First-principles data

Within DFT (PBEsol), Pd diffusion along the coincidence interface of Cu(111) with β-Si3N4(0001) (matched at 9:1 surface cells, rotated by 0°, Si3N4 strained by -0.3% and -0.3%) (remark: the same calculation in r2SCAN missed its lab check; an idealized interface; may depend on the cell's width) is found to have a migration activation energy E_m of interstitial(cy) Pd parallel to [-101] of 2.55 eV and a migration activation energy E_m of interstitial(cy) Pd parallel to [1-21] of 2.55 eV.